Computed values

CuHfF6 (space group P-1)
functional: PET-MAD-S 1.6 (machine-learned potential)
remark: doubtful
B0: 24 GPa

CaPb2AsBi (space group P3m1)
functional: GGA-PBEsol
D(E) averaged from about 0.2 eV below to about 0.2 eV above EF: 0.355 states/eV per atom

monoclinic Ba1 O6 Pb1 Zr2 (space group Pm)
functional: GGA-PBEsol
computed direct band gap: 3.467 eV

rhombohedral Cd1 Ga1 In1 O4 (space group R3m), cell parameters taken from CdInAlO₄
functional: r²SCAN
computed energy gap: 1.30 eV

monoclinic Bi1 Sb1 Se3 (space group Cm)
functional: r2SCAN+D3(BJ)
computed direct band gap: 0.448 eV

Ta3Al5 (space group Pmmm)
functional: GGA-PBEsol
average volume per atom: 16.0 Å^3/atom

trigonal aluminium telluride (space group P3̄m1), under uniaxial strain of +2.4% in the [112̄0] direction
functional: PBE+D3(BJ)
mean ε_trans: -0.825 %

Ba2AlTaO6 (space group P4/mmm)
functional: MACE-MPA-0 (machine-learned potential)
Hill shear modulus: 96.42 GPa
VRH Young's modulus: 237.7 GPa
elastic stiffness c11: 284.6 GPa
elastic stiffness c12: 96.77 GPa
elastic stiffness c13: 100.2 GPa
elastic stiffness c33: 191.3 GPa

Bi1 Sb3 Te6, free-standing 2D crystal
functional: GGA-PBE
conduction band minimum below the vacuum level: 4.40 eV

InGaPAs (space group P3m1), +2.4% biaxial strain in the (0001) plane, other dimensions held
functional: PET-OMAD-S (machine-learned potential)
remark: without LO-TO splitting
ω_max(Γ): 299 cm-1

Mn2OSe (space group R-3m)
functional: r²SCAN
magnetic moment: 2.32 μ_B/atom

orthorhombic sodium selenate (space group Fddd), +2.4% [001] uniaxial strain, lateral dimensions fixed
functional: GGA-PBE
mean nearest-neighbor separation: 1.893 angstrom
shortest O–neighbor distance in the first coordination shell: 1.678 angstrom
maximum first-shell O–neighbour separation r_max: 1.678 angstrom